When rhombohedral Hg$_{6}$MgSe$_{5}$Te$_{2}$ (R3m) is calculated with MACE-MPA-0 (machine-learned potential), the C$_{44}$ is 12.23 GPa, the Poisson's ratio (Hill) is 0.338, the polycrystalline longitudinal sound velocity is 2.881 km s⁻¹, the transverse elastic wave velocity in the polycrystal is 1.427 km s⁻¹ and the θ$_{D}$ from the mean sound velocity is 149.4 K.
We ran PET-OMat-S (machine-learned potential) on CsK2I3 (P-3m1) and found that its C$_{44}$ is 7.04 GPa, its Poisson's ratio (Hill) is 0.284, its polycrystalline longitudinal sound velocity is 2.220 km s⁻¹, its transverse elastic wave velocity in the polycrystal is 1.219 km s⁻¹ and its θ$_{D}$ from the mean sound velocity is 109.2 K.
When trigonal Zn$_{2}$PdPt$_{3}$Y$_{2}$ (P3m1) is calculated with PET-OMAD-S (machine-learned potential), the C$_{44}$ is 39.90 GPa, the Poisson's ratio (Hill) is 0.346, the polycrystalline longitudinal sound velocity is 3.981 km s⁻¹, the transverse elastic wave velocity in the polycrystal is 1.933 km s⁻¹ and the θ$_{D}$ from the mean sound velocity is 246.1 K.
We ran MACE-MPA-0 (machine-learned potential) on rhombohedral Sc$_{4}$S (R$\bar{3}$m) and found that its C$_{44}$ is 25.79 GPa, its Poisson's ratio (Hill) is 0.303, its polycrystalline longitudinal sound velocity is 5.470 km s⁻¹, its transverse elastic wave velocity in the polycrystal is 2.910 km s⁻¹ and its θ$_{D}$ from the mean sound velocity is 342.6 K.
When HfPd6Cd (P4/mmm) is calculated with PET-OMat-S (machine-learned potential), the C$_{44}$ is 82.46 GPa, the Poisson's ratio (Hill) is 0.334, the polycrystalline longitudinal sound velocity is 4.333 km s⁻¹, the transverse elastic wave velocity in the polycrystal is 2.162 km s⁻¹ and the θ$_{D}$ from the mean sound velocity is 284.9 K.
When RaPdO3 (P63mc) is calculated with PET-MAD-S 1.6 (machine-learned potential), the C$_{44}$ is 16.51 GPa, the Poisson's ratio (Hill) is 0.314, the polycrystalline longitudinal sound velocity is 3.755 km s⁻¹, the transverse elastic wave velocity in the polycrystal is 1.957 km s⁻¹ and the θ$_{D}$ from the mean sound velocity is 262.7 K.
We ran GGA-PBEsol on cubic Ru$_{2}$VZr (Fm$\bar{3}$m) and found that its C$_{44}$ is 65.24 GPa, its Drude plasma energy ħω_p averaged over directions is 3.690 eV, its directionally averaged resistivity–mean free path product is 11.15 10⁻¹⁶ Ω m², its Poisson's ratio (Hill) is 0.366, its polycrystalline longitudinal sound velocity is 5.746 km s⁻¹ and its transverse elastic wave velocity in the polycrystal is 2.645 km s⁻¹.
We ran SevenNet-0 (machine-learned potential) on Ti4ZnC2S (P-6m2) and found that its C$_{44}$ is 64.39 GPa, its Poisson's ratio (Hill) is 0.273, its polycrystalline longitudinal sound velocity is 6.637 km s⁻¹, its transverse elastic wave velocity in the polycrystal is 3.709 km s⁻¹ and its θ$_{D}$ from the mean sound velocity is 519.1 K.
When InGaF6 (R-3) is calculated with PET-MAD-S 1.6 (machine-learned potential), the C$_{44}$ is 53.03 GPa, the Poisson's ratio (Hill) is 0.122, the polycrystalline longitudinal sound velocity is 4.034 km s⁻¹, the transverse elastic wave velocity in the polycrystal is 2.646 km s⁻¹ and the θ$_{D}$ from the mean sound velocity is 368.2 K.
When Ca2PdAl3 (R-3m) is calculated with MACE-MPA-0 (machine-learned potential), the C$_{44}$ is 40.60 GPa, the Poisson's ratio (Hill) is 0.245, the polycrystalline longitudinal sound velocity is 5.743 km s⁻¹, the transverse elastic wave velocity in the polycrystal is 3.337 km s⁻¹ and the θ$_{D}$ from the mean sound velocity is 403.5 K.
We ran PET-OMAD-S (machine-learned potential) on tetragonal TaSrNO$_{2}$ (I4cm) and found that its C$_{44}$ is 106.1 GPa, its Γ-point frequency of the computational cell's topmost phonon branch is 910.1 1/cm, its Poisson's ratio (Hill) is 0.219, its polycrystalline longitudinal sound velocity is 5.926 km s⁻¹, its transverse elastic wave velocity in the polycrystal is 3.556 km s⁻¹ and its θ$_{D}$ from the mean sound velocity is 498.6 K.
We ran PET-OMat-S (machine-learned potential) on tetragonal VTa$_{2}$C$_{3}$ (P4/mmm) and found that its C$_{44}$ is 154.0 GPa, its Poisson's ratio (Hill) is 0.247, its polycrystalline longitudinal sound velocity is 6.895 km s⁻¹, its transverse elastic wave velocity in the polycrystal is 3.996 km s⁻¹ and its θ$_{D}$ from the mean sound velocity is 600.4 K.
When hexagonal ordered Ba$_{0.5}$Sr$_{0.5}$Mg$_{2}$Ag$_{3}$ (P6/mmm) is calculated with PET-OMat-S (machine-learned potential), the C$_{44}$ is 21.84 GPa, the Γ-point frequency of the computational cell's topmost phonon branch is 258.9 1/cm, the mixing enthalpy with respect to P6/mmm SrMg$_{2}$Ag$_{3}$ and P6/mmm BaMg$_{2}$Ag$_{3}$ is 0.190 meV per atom, the Poisson's ratio (Hill) is 0.298, the polycrystalline longitudinal sound velocity is 3.665 km s⁻¹ and the transverse elastic wave velocity in the polycrystal is 1.968 km s⁻¹.
When Sc2Au2CdCu (I4/mmm) is calculated with PET-MAD-S 1.6 (machine-learned potential), the C$_{44}$ is 38.56 GPa, the Poisson's ratio (Hill) is 0.341, the polycrystalline longitudinal sound velocity is 3.845 km s⁻¹, the transverse elastic wave velocity in the polycrystal is 1.890 km s⁻¹ and the θ$_{D}$ from the mean sound velocity is 240.2 K.
When tetragonal GaMoNbTi (P4mm) is calculated with PET-OMat-S (machine-learned potential), the C$_{44}$ is 62.90 GPa, the Poisson's ratio (Hill) is 0.319, the polycrystalline longitudinal sound velocity is 5.541 km s⁻¹, the transverse elastic wave velocity in the polycrystal is 2.854 km s⁻¹ and the θ$_{D}$ from the mean sound velocity is 374.7 K.
We ran SevenNet-l3i5 (machine-learned potential) on HfNi2B2 (I4/mmm) and found that its C$_{44}$ is 107.3 GPa, its Poisson's ratio (Hill) is 0.292, its polycrystalline longitudinal sound velocity is 5.773 km s⁻¹, its transverse elastic wave velocity in the polycrystal is 3.129 km s⁻¹ and its θ$_{D}$ from the mean sound velocity is 476.7 K.
We ran PET-OMat-S (machine-learned potential) on rhombohedral ordered Cd$_{0.6}$Zn$_{0.4}$Se$_{0.2}$Te$_{0.8}$ (R3m) and found that its C$_{44}$ is 14.11 GPa, its Poisson's ratio (Hill) is 0.320, its polycrystalline longitudinal sound velocity is 3.307 km s⁻¹, its transverse elastic wave velocity in the polycrystal is 1.702 km s⁻¹ and its θ$_{D}$ from the mean sound velocity is 178.2 K.
When tetragonal lead disulfide (I4/mcm) is calculated with GGA-PBEsol, the C$_{44}$ is 29.91 GPa, the Poisson's ratio (Hill) is 0.319, the polycrystalline longitudinal sound velocity is 3.770 km s⁻¹, the transverse elastic wave velocity in the polycrystal is 1.942 km s⁻¹ and the θ$_{D}$ from the mean sound velocity is 228.1 K.
When hexagonal Cu$_{6}$AuSi (P$\bar{6}$m2) is calculated with GGA-PBEsol, the C$_{44}$ is 43.86 GPa, the Poisson's ratio (Hill) is 0.362, the polycrystalline longitudinal sound velocity is 4.803 km s⁻¹, the transverse elastic wave velocity in the polycrystal is 2.235 km s⁻¹ and the θ$_{D}$ from the mean sound velocity is 325.2 K.
When MoMn3Ge2C2 (P3m1) is calculated with SevenNet-l3i5 (machine-learned potential), the C$_{44}$ is 56.42 GPa, the Poisson's ratio (Hill) is 0.378, the polycrystalline longitudinal sound velocity is 5.445 km s⁻¹, the transverse elastic wave velocity in the polycrystal is 2.413 km s⁻¹ and the θ$_{D}$ from the mean sound velocity is 357.7 K.
When rhombohedral NbAlMg$_{2}$O$_{6}$ (R3) is calculated with MACE-MPA-0 (machine-learned potential), the C$_{44}$ is 76.30 GPa, the Poisson's ratio (Hill) is 0.285, the polycrystalline longitudinal sound velocity is 8.217 km s⁻¹, the transverse elastic wave velocity in the polycrystal is 4.506 km s⁻¹ and the θ$_{D}$ from the mean sound velocity is 683.2 K.
We ran PET-OMAD-S (machine-learned potential) on rhombohedral Cu$_{2}$Hg$_{2}$CdTe$_{5}$ (R3m) and found that its C$_{44}$ is 5.72 GPa, its Poisson's ratio (Hill) is 0.403, its polycrystalline longitudinal sound velocity is 2.888 km s⁻¹, its transverse elastic wave velocity in the polycrystal is 1.162 km s⁻¹ and its θ$_{D}$ from the mean sound velocity is 126.0 K.
When tetragonal ZnTiMg (P4/nmm) is calculated with MACE-MPA-0 (machine-learned potential) (remark: doubtful: it relaxed to a cell whose proportions differ from the given one's by over 8%), the C$_{44}$ is 53.22 GPa, the Poisson's ratio (Hill) is 0.362, the polycrystalline longitudinal sound velocity is 4.593 km s⁻¹, the transverse elastic wave velocity in the polycrystal is 2.136 km s⁻¹ and the θ$_{D}$ from the mean sound velocity is 275.5 K.
When trigonal CdPb$_{2}$Se$_{2}$Te (P3m1) is calculated with LDA, the C$_{44}$ is 30.46 GPa, the Poisson's ratio (Hill) is 0.318, the polycrystalline longitudinal sound velocity is 3.331 km s⁻¹, the transverse elastic wave velocity in the polycrystal is 1.722 km s⁻¹ and the θ$_{D}$ from the mean sound velocity is 191.7 K.